- Si(111)–SiO2 interface, Si atom (bonded to 4 O at 1.59 to 1.64 Å; 5.4 Å into the amorphous SiO2 from the interface) in a stack: HSE06 ΔSCF (remark: atoms' shifts narrowly missed their lab check; one small model of the interface; the frozen core made Si's shifts 12% too large in test molecules; includes this model's interface dipole) Si 2p binding energy shift relative to the average inside the Si layer 4.07 eV
- diamond cubic silicon (Fd-3m, cubic), complex of N on a lattice site and Sb on a lattice site (N_Si–Sb_Si), charge 0, atom: Si with 1 N at 1.83 Å and 3 Si at 2.34 to 2.44 Å, 1.8 Å from the defect: r2SCAN ΔSCF (remark: such values missed their lab check; one k-point can split like atoms by about 0.3 eV; the frozen core may make Si's shifts 10 to 20% too large) Si 2p binding energy shift with respect to the pristine bulk 0.93 eV, initial-state contribution to the Si 2p core-level shift relative to the perfect crystal 0.86 eV, final-state term of the Si 2p CLS (referenced to the defect-free bulk) 0.07 eV